Q: What does r2SCAN with semicore states give for a Ga atom (bonded to 4 O at 1.83 to 1.90 Å) in amorphous InGaZnO4 of low density (5.53 g/cm³) (defect-free, quenched sample 6) (remark: such values missed their lab check; a learned potential made the glass; the sign means little, as η is near 1)?
A: The ⁷¹Ga quadrupolar coupling constant C_Q is -19.3 MHz.